First-principles data

GaAl$_{2}$InO$_{6}$ in No. 146 | DFT (LDA) | conduction-band effective mass: 0.29 m_e
Na3N in P6/mmm | DFT-PBEsol | electronic density of states near the Fermi level (within about 0.4 eV): 0.137 states/eV per atom